We ran r2SCAN+U+rVV10 on VOCl (space group Pmmn) (at T = 600 K) and found that its phonon thermal conductivity (κph) is 6.8 W/mK, its lattice contribution to thermal conductivity in the isotopically pure limit is 6.8 W/mK, its lattice thermal conductivity κL for 100 nm grains is 4.8 W/mK, its thermal diffusivity α (lattice only) is 2.8 mm²/s, its CV is 2.39 MJ/(m³ K) and its anharmonic phonon line width in % of frequency (heat-capacity-weighted average) is 3.8.